Calculations on rhombohedral Pt4GeTe5 (space group R-3m, #166) with SOGGA yield a density of states within about 0.2 eV of the Fermi level of 0.485 states/eV per atom.

With MACE-MPA-0 (machine-learned potential), we obtain for tetragonal Ag6PNbS8 (space group P-4m2, #115) a volume of 31.5 Å³/atom.

Calculations on monoclinic NbV2CrN4 (space group C2/m, #12) with GGA-PBEsol yield a volume of 9.0 Å³/atom.

Calculations on tetragonal Co2La3N6 (space group I4/mmm, #139) with GGA-PBEsol yield a density of states within about 0.4 eV of the Fermi level of 0.776 states/eV per atom, a spin polarisation near the Fermi level of -14.30 % and a largest spin moment on one atom of 0.474 μB.

With MACE-MPA-0 (machine-learned potential), we obtain for rhombohedral Sn2Cd3SSe4 (space group R3m, #160) an energy of formation of -0.47 eV/atom.

With r²SCAN, we obtain for rhombohedral ZrHf5Se3 (space group R3, #146) a density of states within about 0.2 eV of the Fermi level of 0.317 states/eV per atom, a shear modulus (Hill average) of 46.57 GPa, a Young's modulus (Hill average) of 123.7 GPa, an elastic constant C11 of 160.7 GPa, an elastic constant C12 of 98.51 GPa and an elastic constant C13 of 84.10 GPa.

Calculations on monoclinic ordered Ge0.125Si0.875 (space group Cm, #8) (biaxial ε∥ = -0.8%, (010) plane) with GFN1-xTB (tight binding) (remark: doubtful) yield a mean electron mass of 0.32 m_e.

With r²SCAN, we obtain for orthorhombic Al3Ga4N3As4 (space group Imm2, #44) (biaxial ε∥ = +2%, (010) plane) an energy relative to the unstrained cell of 8.833 meV/atom and a mean in-plane stress, positive in tension of 4.083 GPa.